Task: estimate the PET-OMat-S (machine-learned potential) result for Cu2GaRhSc4 (space group R-3m).
Answer: heat of formation -0.56 eV/atom

Task: estimate the r²SCAN result for B6CaCrV (space group Imm2).
Answer: mean atomic volume 9.4 A^3/atom

Task: estimate the r2SCAN+rVV10 result for FeNi3 (space group I4/mmm).
Answer: heat of formation -0.10 eV/atom

Task: estimate the GW (G0W0 from PBE) result for B2 LaMg (space group Pm-3m).
Answer: calculated electronic band gap 0.00 eV
In the lab, LaMg (Pm-3m) shows a band gap of 0 eV (a metal, no gap).

Task: estimate the SevenNet-l3i5 (machine-learned potential) result for Ba4Hf3TiO12 (space group Amm2).
Answer: heat of formation -3.31 eV/atom

Q: What does GGA-PBEsol give for Y3NiAg2 (space group P4/mmm)?
A: The elastic constant C33 is 116.8 GPa, the elastic constant C44 is 33.77 GPa, the ν (Hill average) is 0.321, the polycrystalline longitudinal sound velocity is 4.214 km s⁻¹, the transverse wave speed c_T in a polycrystalline solid is 2.165 km s⁻¹ and the Debye temperature from elastic constants is 260.0 K.

Q: What does GGA-PBEsol give for LaPdAs (space group I41md)?
A: The mean atomic volume is 22.0 A^3/atom.

Q: What does HSE06 give for HfS2 (space group R-3m)?
A: The calculated direct band gap is 2.728 eV.

Task: estimate the r2SCAN+rVV10 result for HP-clinoenstatite MgO3Si.
Answer: electron effective mass 0.42 mₑ

Task: estimate the SevenNet-0+D3(BJ) (machine-learned potential) result for O8SiSnTi2 (space group Imm2).
Answer: bulk modulus K 220 GPa

Task: estimate the GGA-PBEsol result for beta-tin Si.
Answer: optical reflectance for 589 nm light 71.10 %, RI at 589 nm 4.750, RI at 193 nm 0.406 and k (193 nm) 2.817
Measurements on Si (diamond, Fd-3m) find a refractive index of 3.4975 (at 1350 nm).

Q: What does r²SCAN give for Ni3Sc2 (space group Cmce)?
A: The a is 4.931 Å, the b is 8.386 Å, the cell length c is 7.224 Å, the density ρ is 5.915 g cm⁻³ and the ⟨d_NN⟩ is 2.451 Å.

Q: What does GGA-PBEsol give for Ga2Mg6Ni (space group P-62m)?
A: The elastic constant C44 is 30.09 GPa, the ν (Hill average) is 0.268, the polycrystalline longitudinal sound velocity is 5.139 km s⁻¹, the transverse wave speed c_T in a polycrystalline solid is 2.892 km s⁻¹ and the Debye temperature from elastic constants is 361.9 K.

Q: What does HSE06 give for Br2Cl4Rb2Te (space group I4/mmm) (-0.8% uniaxial strain along [110])?
A: The electron effective mass is 0.56 mₑ.

Task: estimate the LAK result for R-Nb2O5 (-2% biaxial strain in the (010) plane).
Answer: harmonic mean of the directional hole effective masses 1.940 mₑ

Task: estimate the PET-OMAD-S (machine-learned potential) result for CGa2LaOs2 (space group P4/mmm).
Answer: frequency of the lowest Γ-point optical mode (negative values denote imaginary frequencies) -76.57 cm-1